GGA-PBEsol run on In4Al3As4P3 (space group No. 160), under 1.5 GPa pressure finished: harmonic mean of the directional hole effective masses = 0.158 m_e
mBJ run on SiN2 (space group No. 205), biaxial ε∥ = +1.2%, (001) plane (remark: doubtful) finished: harmonic mean of the directional hole effective masses = 0.742 m_e
TASK run on CaAgAuSiTe3Se (space group No. 1) finished: harmonic mean of the directional hole effective masses = 0.707 m_e
rev-vdW-DF2 run on 2H-SnS2 (space group No. 164), under +1.2% shear between [1-100] and [11-20] finished: harmonic mean of the directional hole effective masses = 0.796 m_e, E_strain = 0.457 meV per atom, τ_shear = 0.534 GPa
r2SCAN meta-GGA run on ZrSnSi2O8 (space group I-4), +3% biaxial strain in the (001) plane (remark: doubtful) finished: harmonic mean of the directional hole effective masses = 3.165 m_e
r2SCAN meta-GGA run on calcium nickel bromide CaNiBr6 (space group No. 148) (remark: doubtful) finished: harmonic mean of the directional hole effective masses = 2.294 m_e
optB88-vdW run on Al2GeS (space group I-42d) finished: harmonic mean of the directional hole effective masses = 0.564 m_e
DFT-LDA run on TiSiC2 (space group No. 186), uniaxial [11-20] strain of +1.5%, laterally clamped (remark: doubtful) finished: harmonic mean of the directional hole effective masses = 1.514 m_e
r2SCAN+rVV10 run on TlH2N (space group No. 11), biaxial ε∥ = +1.5%, (001) plane (remark: doubtful: a label or description may not fit the structure that was computed) finished: harmonic mean of the directional hole effective masses = 0.753 m_e, E_strain = 0.266 meV per atom, ⟨σ∥⟩ (tension positive) = 0.499 GPa
HLE17 run on C3H9BrSn (space group No. 11) (remark: doubtful) finished: harmonic mean of the directional hole effective masses = 3.898 m_e
r2SCAN meta-GGA run on Sn2P2O7 (space group No. 14), keeping the Cu2P2O7 lattice finished: harmonic mean of the directional hole effective masses = 0.977 m_e
rVV10 run on C9H5N (space group No. 2), under 0.5 GPa pressure (remark: doubtful: the cell isn't fully relaxed) finished: harmonic mean of the directional hole effective masses = 2.622 m_e
r2SCAN meta-GGA run on Ga4AlB3P8 (space group No. 25) finished: harmonic mean of the directional hole effective masses = 0.272 m_e
GGA-PBEsol run on strontium oxide SrO (space group No. 194) finished: harmonic mean of the directional hole effective masses = 0.754 m_e, optical transition energy (median) = 8.185 eV
HSE06 hybrid DFT run on Sb3Cl14Br (space group I4/m) (remark: doubtful) finished: harmonic mean of the directional hole effective masses = 5.898 m_e
rSCAN run on gallium sulfide GaS (space group No. 166), under 1 GPa pressure finished: harmonic mean of the directional hole effective masses = 0.438 m_e
rVV10 run on C11H8BrN3O (space group No. 2), under 2 GPa pressure (remark: doubtful) finished: harmonic mean of the directional hole effective masses = 1.942 m_e
r2SCAN+D3(BJ) run on C14H10In2Cl4O4 (space group P-1) (remark: doubtful) finished: harmonic mean of the directional hole effective masses = 4.640 m_e
DFT-LDA run on Li2AgTaSe2S2 (space group Fmm2) finished: harmonic mean of the directional hole effective masses = 1.080 m_e
DFT-LDA run on C2N2Te3 (space group No. 62) (remark: doubtful) finished: harmonic mean of the directional hole effective masses = 0.761 m_e
HSE06+D3(BJ) run on C14H20MnN2S10 (space group No. 2) finished: harmonic mean of the directional hole effective masses = 1.547 m_e, modulus of rigidity (Hill average) = 4.79 GPa, Hill-averaged Young's modulus = 12.52 GPa, highest spin magnetic moment among all atomic sites = 4.567 μB, Poisson's ratio (Hill) = 0.306
r2SCAN+D3(BJ) run on C14H9I (space group No. 62), under 6 GPa pressure (remark: doubtful) finished: harmonic mean of the directional hole effective masses = 1.539 m_e
r2SCAN+D3(BJ) run on Cl (space group No. 64), under 6 GPa pressure (remark: doubtful) finished: harmonic mean of the directional hole effective masses = 2.611 m_e
GFN1-xTB (tight binding) run on Cu5FCl4 (space group No. 139) (remark: doubtful) finished: harmonic mean of the directional hole effective masses = 4.788 m_e